Computed values

Within r²SCAN, Ni2Si (Pnma) (under biaxial strain of -1.5% in the (100) plane) (remark: doubtful) is found to have a strain energy per atom of 4.684 meV atom⁻¹.